Computed values

LiBiGe3Te5 (R3m, rhombohedral) by r²SCAN => density ρ 6.22 g/cm³, energy relative to competing phases 59 meV atom⁻¹, E_coh per atom 2.93 eV/atom
Sn2O3 (R-3), scheme: MBD-FI, parts: layers by the tool for HSE06 with many-body dispersion => exfoliation energy E_exf at the HSE06 level with no vdW term -1.8 meV Å⁻²
LiNi2Ga (I4/mmm, tetragonal) by r²SCAN => mean atomic volume 11 A^3/atom
calcium orthotellurate (Ca3TeO6) (R-3, rhombohedral), Vac_O^{0} by r2SCAN+rVV10 => vacancy-induced change in total magnetic moment 0.00 μ_B